Computed values

[r2SCAN+rVV10 on rev-vdW-DF2 geometries] clean gold (111) surface, ordered monolayer of the thiol C7H8S (R-SH → RS* + ½ H2, R = benzyl), Γ = 4.58 molecules nm⁻², 2/cell (remark: not checked against measurements; without the metal adatoms that real thiolates bind; without the herringbone reconstruction): energy change per molecule on reaction of the gas with the uncoated surface (negative if energy is released) = -1.10 eV
[r2SCAN+rVV10] chlorine adatom on fluorine-terminated silicon (100)-(2×1) with one fluorine atom on each dimer atom, coverage of 0.85 × 10¹⁴ cm⁻² (remark: not checked against measurements; a bond of the surface opens): binding energy to the surface (negative if bound) = -2.55 eV, E(adsorbate/surface) − E(surface) − ½E(Cl2) = -1.24 eV
[RPBE//r2SCAN+rVV10] Mo(100) + 2.5 Cl/nm² (adsorbed on the bare surface), reaction 1/2 Cl2(g) → Cl(surface), 0.79 nm² surface cell (remark: r2SCAN+rVV10 missed its lab check; r2SCAN+rVV10's magnetism here may be an artefact): mean ΔE_rxn from zero up to this coverage = -2.87 eV, interval-averaged reaction energy (coverage from 1.3/nm² to the current coverage) = -2.88 eV
[transition-state theory on HSE06-D3(BJ)//r2SCAN+rVV10] OH-terminated amorphous SiO2 (4.1 OH nm⁻²), reaction O-[C5H13O2Si]* + Ru(EtCp)2 → O-Ru(EtCp)* + [C5H13O2Si]EtCp (Ru(EtCp)2 = bis(ethylcyclopentadienyl)ruthenium) at a full inhibitor layer of trimethoxy(propyl)silane (bound by Si(nPr)(OMe)3 + H* → SiC5H13O2* + CH4O; 2.8 per nm²), less one molecule per cell,, surface cell area 1.45 nm², p = 10 Pa (remark: not checked against measurements; from a constrained structure, not a true saddle; one patch of a glass that a learned potential made; the final products' energy is unknown; the slab has a lower form; with estimated vibrations): common logarithm of the net per-site reaction rate in s⁻¹ at 150 °C, competition from other reactions ignored = -59.0, common logarithm of the net per-site reaction rate in s⁻¹ at 250 °C, competition from other reactions ignored = -48.4, common logarithm of the net per-site reaction rate in s⁻¹ at 350 °C, competition from other reactions ignored = -41.1